Computed values

## ScGaAs2 in P3m1, under 4 GPa pressure
PET-MAD-S 1.6 (machine-learned potential) results
cell volume per atom: 24.2 Å³ per atom

## Co2Ni2GeSi3 in Pm, uniaxial strain ∥ [001]: -2%
DFT-PBE results
average DOS within approximately ±0.2 eV of the Fermi level: 0.335 states/eV per atom

## Nb2VN3 in C2/m, (001) biaxial strain, ε = +2%
DFT-r2SCAN results
cell volume per atom: 10.3 Å³ per atom

## MgHfO3 in P4mm
DFT-PBE results
electron effective mass m*: 0.41 m₀

## LuF3 in P-3m1, under 8 GPa pressure
PBE+SOC results
calculated band-gap energy: 6.53 eV

## rock-salt GeC in Fm-3m
r²SCAN+rVV10 results
remark: doubtful
average DOS within approximately ±0.2 eV of the Fermi level: 0.404 states/eV per atom

## Hf2ZrSnO8 in P1, uniaxial strain ∥ [001]: +0.8%
DFT-r2SCAN results
cell volume per atom: 11.7 Å³ per atom

## MoCo8Ni in P3m1
PET-OMat-S (machine-learned potential) results
heat of formation: 0.08 eV atom⁻¹

## zinc-blende Si0.5Ge0.5
DFT-PBE results
cell volume per atom: 22.1 Å³ per atom

## NaGaSi2O6 in C2/c, uniaxial strain ∥ [100]: +0.75%
PET-OMAD-S (machine-learned potential) results
E_strain: 0.279 meV atom⁻¹
uniaxial stress σ (positive in tension): 1.149 GPa

## PbO, 2D sheet, isotropic in-plane strain of +1.5%
DFT-PBE results
EA: 2.12 eV

## InSnO3Br in Pmmm, +0.8% biaxial strain in the (001) plane
MACE-MPA-0 (machine-learned potential) results
E_strain: 1.562 meV atom⁻¹
mean in-plane normal stress in the tension-positive convention: 1.844 GPa